We ran RPA@r2SCAN on ordered Hf$_{0.5}$Zr$_{0.5}$MnRhGe (space group P$\bar{4}$m2, no. 115) and found that its alloy formation enthalpy from the F$\bar{4}$3m parent compounds ZrMnRhGe and HfMnRhGe is -11.50 meV per atom.